{"formula": "Ba3Fe2PbO9", "sg": "P-3m1", "xc": "PET-OMat-S (machine-learned potential)", "minimum optical phonon frequency ω_min at the Γ point (imaginary modes negative) [cm-1]": 94.39}